Computed values

When the CH2CHC(C)O* + O* → CHCHC(C)O* + OH* step on the (10-15) surface of Ru is calculated with optB88-vdW//rev-vdW-DF2 (remark: not checked against measurements), the energy change of the surface reaction, each species adsorbed on its own is 0.59 eV. We ran RPBE//r2SCAN+rVV10 on the reaction Hf(NMe2)4 → Hf(NMe2)3* + NMe2* (Hf(NMe2)4 = tetrakis(dimethylamido)hafnium) on Mo(110), with half a layer of O in threefold hollows (2×1) (1.12 nm² cell) (remark: not checked against measurements) and found that its energy of the adsorbed products relative to the separated reactants is 0.56 eV.